[MACE-MPA-0 (machine-learned potential)] CuPt-ordered InGaAs2, Pb incorporated on the In sublattice (Pb_In), 1 in 7: substitution energy = 1.01 eV
[PW91] tetragonal SnGeSi14 (P-42m), As incorporated on the Si sublattice (As_Si) (site 5 of 5), 1 in 28 (remark: doubtful: it includes the strain energy of another functional's geometry): substitution energy = 0.54 eV
[LDA] trigonal W2Mo2SSe7 (P3m1), Nb incorporated on the W sublattice (Nb_W) (site 2 of 2), 1 in 6 (remark: doubtful: it includes the strain energy of another functional's geometry): substitution energy = -0.96 eV
[PBEsol] tetragonal HgZn2Sn3P6 (P-4m2), In incorporated on the Sn sublattice (In_Sn) (site 2 of 2), 1 in 6 (remark: doubtful: it includes the strain energy of another functional's geometry): substitution energy = 0.32 eV
[vdW-DF-cx] rutile GeO2, F incorporated on the O sublattice (F_O), 1 in 16 (remark: doubtful: it includes the strain energy of another functional's geometry): substitution energy = 0.44 eV
[PBE+D3(BJ)] Al4SeS3 (P3m1), Cl substituting for Se, 1 in 4: substitution energy = 0.25 eV
[r2SCAN+rVV10] trigonal Mg3S2Te (P3m1), Zn incorporated on the Mg sublattice (Zn_Mg) (next to 1 S and 3 Te), 1 in 12 (remark: doubtful: it includes the strain energy of another functional's geometry): substitution energy = 0.94 eV
[SevenNet-l3i5 (machine-learned potential)] GaS, In incorporated on the Ga sublattice (In_Ga) in a sheet, 1 in 18: substitution energy = 0.29 eV
[r2SCAN] CuPt-ordered GaAlAs2 (R3m), Ge incorporated on the As sublattice (Ge_As) (next to 1 Al and 3 Ga), 1 in 14 (remark: doubtful: it includes the strain energy of another functional's geometry): substitution energy = 1.75 eV
[PBE+D3(BJ)] triclinic InSb3Se2Te4 (P1), P incorporated on the Se sublattice (P_Se) (next to 1 In and 2 Sb), 1 in 6: substitution energy = 1.19 eV
[r2SCAN] tetragonal Ge5SiN8 (I-4), Bi incorporated on the Ge sublattice (Bi_Ge) (site 2 of 2), 1 in 10 (remark: doubtful: it includes the strain energy of another functional's geometry): substitution energy = 4.79 eV
[PBEsol] tetragonal KNa3In2Al2 (P-4m2), Tl incorporated on the In sublattice (Tl_In) (site 2 of 2), 1 in 8: substitution energy = 0.06 eV
[r2SCAN+rVV10] rock-salt CsCl, K incorporated on the Cs sublattice (K_Cs), 1 in 16 (remark: doubtful: it includes the strain energy of another functional's geometry): substitution energy = 0.19 eV
[PBE+D3(BJ)] trigonal NbWS2Se2 (P3m1), Sb incorporated on the Se sublattice (Sb_Se) (next to 3 Nb), 1 in 8: substitution energy = 1.40 eV
[PET-OMat-S (machine-learned potential)] orthorhombic Mg4ZnO5 (Immm), Cd incorporated on the Zn sublattice (Cd_Zn), 1 in 5: substitution energy = 1.33 eV
[LDA] trigonal ZrSiC2 (P3m1), As incorporated on the C sublattice (As_C) (site 2 of 6), 1 in 24 (remark: doubtful: it includes the strain energy of another functional's geometry): substitution energy = 0.37 eV
[MACE-MPA-0 (machine-learned potential)] tetragonal Ni2B (I4/mcm), Zn incorporated on the Ni sublattice (Zn_Ni), 1 in 16: substitution energy = 0.66 eV
[r2SCAN] cubic Pt4AlGa7 (P-43m), Cd incorporated on the Ga sublattice (Cd_Ga) (site 2 of 3), 1 in 28 (remark: doubtful): substitution energy = 0.60 eV
[PBEsol] MoS2, Br incorporated on the S sublattice (Br_S) in a sheet, 1 in 24: substitution energy = 1.65 eV
[rVV10] rhombohedral Bi3SbTe6 (R3m), Ge incorporated on the Bi sublattice (Ge_Bi) (site 2 of 3), 1 in 12: substitution energy = 0.59 eV
[PBE+D3(BJ)] monoclinic W3S5Se (Cm), Mo incorporated on the W sublattice (Mo_W) (next to 5 S and 1 Se), 1 in 9: substitution energy = -0.24 eV
[r2SCAN] cinnabar (HgS), Sb incorporated on the S sublattice (Sb_S), 1 in 12: substitution energy = 1.34 eV
[PBE] tetragonal ReMoO6 (P4/nmm), vanadium incorporated on the Re sublattice, 1 in 4 (remark: doubtful): substitution energy = -1.12 eV
[SCAN] w-BN, P incorporated on the N sublattice (P_N), 1 in 24 (remark: doubtful: it includes the strain energy of another functional's geometry): substitution energy = 6.85 eV
[PBE+D3(BJ)] monoclinic Al2Se3 (Cc), Te incorporated on the Se sublattice (Te_Se) (site 1 of 3), 1 in 18 (remark: doubtful: it includes the strain energy of another functional's geometry): substitution energy = 0.75 eV
[SevenNet-0 (machine-learned potential)] monoclinic GeSi9 (Cm), P incorporated on the Si sublattice (P_Si) (site 3 of 9), 1 in 27: substitution energy = -0.04 eV
[PBEsol] 4H-SiC, N incorporated on the C sublattice (N_C) (site 2 of 2), 1 in 16: substitution energy = -0.26 eV
[PBEsol] Cs2SnI6 (Fm-3m), In substituting for Sn, 1 in 4: substitution energy = 0.27 eV
[PET-OMAD-S (machine-learned potential)] monoclinic Ga2Al2N2AsP (P2), C incorporated on the P sublattice (C_P), 1 in 4: substitution energy = 1.45 eV
[PBE] chalcopyrite AgGaS2 (I-42d), Na incorporated on the Ag sublattice (Na_Ag), 1 in 8 (remark: doubtful: it includes the strain energy of another functional's geometry): substitution energy = -1.64 eV
[revPBE] trigonal Ga4Al3BN4As4 (P3m1), Se incorporated on the As sublattice (Se_As) (next to 3 Al and 1 Ga), 1 in 8 (remark: doubtful: it includes the strain energy of another functional's geometry): substitution energy = -0.76 eV
[r2SCAN] rhombohedral GaAl3As3Bi (R3m), Sn incorporated on the Ga sublattice (Sn_Ga), 1 in 4: substitution energy = 1.42 eV